| Formula | Symmetry | Case | Theory | Remark | Result | observed |
|---|---|---|---|---|---|---|
| MoO(P2O7) | P1 | - | r2SCAN+U | - | atomic volume 13.8 Å^3/atom | - |
| potassium molybdenum oxide K<sub>2</sub>Mo<sub>3</sub>O<sub>10</sub> | C2/c | - | G0W0 with the Bethe-Salpeter equation (from r2SCAN) | - | theoretical optical band gap (G0W0-BSE) 3.66 eV; energy of the lowest-lying direct excitonic state at the G₀W₀+BSE level 3.67 eV; theoretical exciton binding energy included in the optical gap 2.10 eV | - |
| NdScSi | I4/mmm | - | DFT (PBE) | 4f moments left out | net spin moment 0.25 μB/atom | - |
| intermetallic LuHfRh<sub>2</sub> | Fm-3m | - | DFT (PBE) | - | heat of formation -0.86 eV/atom | - |
| potassium manganese fluoride K<sub>4</sub>Mn<sub>3</sub>F<sub>12</sub> | P2/m | - | r2SCAN+U | - | density 3.27 g/cm3; E<sub>hull</sub> (compound itself excluded from the hull) -14 meV per atom | - |
| cesium niobium chloride CsNbCl<sub>6</sub> | F-43m | start: r²SCAN | G₀W₀@r2SCAN | - | minimum direct G0W0 band gap (r2SCAN starting point) 4.60 eV; difference between the direct and fundamental band gaps (G0W0 from r2SCAN) 0.01 eV | - |
| intermetallic Na<sub>5</sub>Li<sub>6</sub>Bi<sub>4</sub> | P-43m | - | r2SCAN meta-GGA | - | net spin moment 0.00 μB/atom | - |
| Ni<sub>2</sub>SeBr<sub>2</sub> | P-3m1 | transition: Néel | r2SCAN+rVV10 fit to orders, Monte Carlo | - | T_N from exchange constants fitted to spin-configuration energies 416 K | - |
| lithium zinc chromium oxide Li<sub>2</sub>ZnCr<sub>2</sub>O<sub>8</sub> | P-4 | - | DFT (PBE) | - | net spin moment 0.00 μB/atom | - |
| manganese rhenium oxide MnReO<sub>4</sub> | C2/m | - | r2SCAN+U | - | theoretical minimum vertical gap between the valence and conduction bands 0.74 eV | - |
| iron oxide Fe<sub>2</sub>O<sub>3</sub> | Cm | - | r2SCAN+U | - | heat of formation -1.63 eV/atom | Fe2O3 (R-3c): formation enthalpy -824.2 kJ/mol |
| lithium beryllium arsenide LiBeAs | P4/nmm | - | DFT (PBE) | - | density 3.48 g/cm3; E<sub>hull</sub> (compound itself excluded from the hull) -113 meV per atom; energy of cohesion 3.26 eV/atom | density 3.41 g/cm³ (ZrSiS type, single crystal) |
| perovskite CaTcO<sub>3</sub> | - | - | r2SCAN+rVV10 | - | largest site-resolved magnetic moment 1.52 μ_B; μ_0M_s 0.00 T; min(E<sub>non</sub>-FM) − E<sub>FM</sub> -248.1 meV per magnetic atom | - |
| Pb<sub>4</sub>GeTe<sub>5</sub> | R-3m | - | HSE06 hybrid DFT | - | theoretical minimum vertical gap between the valence and conduction bands 0.97 eV | - |
| silver aluminum telluride AgAl<sub>3</sub>Te<sub>5</sub> | P-4 | - | r2SCAN+rVV10 | - | heat of formation -0.37 eV/atom | - |
| intermetallic ThPd<sub>2</sub>Ga | Pnma | - | r2SCAN meta-GGA | - | atomic volume 19.5 Å^3/atom | - |